r²SCAN+rVV10 predicts that the reaction Si-H* + SiH3Cl → Si-Cl* + SiH4 on Si(110), with one H on each top Si atom (1.25 nm² cell) has a d$_{TS}$(Si–Cl) of the bond formed in the reaction of 2.52 angstrom, a d$_{TS}$(Si–H) of the bond formed in the reaction of 1.63 angstrom, a Si–H separation at the saddle point for the bond that breaks of 1.73 angstrom, a Si–Cl separation at the saddle point for the bond that breaks of 2.52 angstrom, a lower bound on the imaginary frequency of the transition state of 249 cm⁻¹ and a zero-point vibrational energy (ZPVE) correction to the transition-state energy vs separated reactants of -0.01 eV.